adsorbate-free buckled-dimer Si(100)-p(2×2) surface, one impact of a neutral 25 eV Ar atom, incident at 75° from the normal, on a line that passes 1.56 Å from Si at the top and 1.55 Å from Si 0.7 Å below the top, slab at 0 K, at the moment of the greatest force on the projectile; r2SCAN molecular dynamics (remark: one trajectory, not a mean); F$_{net}$ on the projectile 6.4 eV/Å; d(projectile–nearest Si) 1.93 Å; depth of the projectile relative to the highest host atom (positive below, negative above) -1.68 Å; kinetic energy E$_{kin}$ of the bombarding particle 21.10 eV